At the LDA level, zinc-blende SiGe (F-43m) (remark: doubtful: it includes the strain energy of another functional's geometry) shows an energy of mixing from Ge and Si in the Fd-3m structure of 12.04 meV/atom.